DFT results

Bi₂In₂Se₅ in P-3m1, trigonal was studied in r²SCAN+rVV10, where its density equals 7.09 g/cm³, its energy above competing phases equals 59 meV/atom, its cohesive energy equals 3.14 eV/atom and its states at Fermi level equals 0.16 per eV per atom.
the MnNi₄Zn₃(213) surface in I4/mmm, tetragonal was studied in DFT-r2SCAN, where its surface energy equals 1.97 J/m2.
the Sc₅Rh₂In₄(021) surface in Pbam, orthorhombic was studied in DFT-r2SCAN, where its surface energy equals 1.43 J/m2.
ordered BeSn₀.₅Si₀.₅P₂ in I-4, tetragonal was studied in DFT-HSE06, where its calculated least direct gap equals 1.89 eV.
Within DFT-r2SCAN, VNi₄Pt₄ in I4/mmm, tetragonal is found to have a volume of 12.9 Å³/atom.
Hg₃BeSe₄ in I-42m, tetragonal was studied in DFT-r2SCAN, where its density equals 7.47 g/cm³, its energy above competing phases equals 29 meV/atom and its cohesive energy equals 2.31 eV/atom.
Ni₂B in I4/mcm, tetragonal was studied in r²SCAN+rVV10, where its density equals 8.38 g/cm³, its energy above competing phases equals -24 meV/atom, its cohesive energy equals 5.67 eV/atom and its states at Fermi level equals 0.57 per eV per atom. As measured, it has a density of 7.9 g/cm³ (298 K).
Within DFT-r2SCAN, RaZn2O3 in Immm is found to have a density of 8.10 g/cm³, an energy above competing phases of 32 meV/atom and a cohesive energy of 4.08 eV/atom.
the chalcopyrite BeSnP₂(001) surface was studied in r²SCAN+rVV10, where its surface energy equals 1.21 J/m2.
Within DFT-r2SCAN, PbIn2S4 in Pnma is found to have a formation energy of -0.75 eV/atom.
MgBeSi₂As₄ in I-4, tetragonal was studied in DD-r²SCANH with spin-orbit coupling, where its calculated band gap equals 1.85 eV.
the Ta₂AlC MAX phase(0001) surface in P6₃/mmc, hexagonal was studied in DFT-r2SCAN (remark: on the Al side of (0001), with the saddle 0.54 eV below the gas), where its barrier to splitting gaseous H2O in r2SCAN equals 0.00 eV.
Tl₂₄PbMg₃Cl₃₂ in Pm-3m, cubic was studied in HSEsol, where its calculated band gap with spin-orbit coupling equals 2.97 eV, its density equals 5.26 g/cm³ and its energy above competing phases equals 15 meV/atom.
Within DFT-r2SCAN, Rh₆AgIn₅ in Cmmm, orthorhombic is found to have a bulk modulus of 170 GPa.
Within DFT-HSE06, RuGa₃ in P4₂/mnm, tetragonal is found to have a calculated least direct gap of 1.24 eV and a calculated band gap with spin-orbit coupling of 0.79 eV.
Within DFT-r2SCAN, CuCdAlS₃ in C222₁, orthorhombic is found to have a density of 4.04 g/cm³, an energy above competing phases of 21 meV/atom and a cohesive energy of 3.80 eV/atom.